First-principles data

- Cd2SnSe3S [Cc]: HSE formation energy -0.52 eV atom⁻¹